Calculated properties

4H-silicon carbide, C_i-F_i complex by HSE06 (remark: the host may rearrange around C_i–F_i(+3); shallow levels aren't counted) => highest stable charge 3 e
tetragonal Pd8Te (#139), V in dilute solid solution by r2SCAN (remark: it replaces Te) => heat of solution at saturation 0.13 eV, change of volume -7.6 Å³ per solute atom, solute moment 1.6 μB